Simulation summary

The Si-C pair (Si$_{B}$–C$_{B}$) in hexagonal boron nitride (at the measured lattice, charge +1, spin 1/2, about C1 symmetry) was studied in PBEsol on HSE06 geometries, where its summed spin population Σρ(B) equals 0.10 electrons, its summed spin population Σρ(C) equals 0.04 electrons, its summed spin population Σρ(N) equals 0.32 electrons and its summed spin population Σρ(Si) equals 0.53 electrons.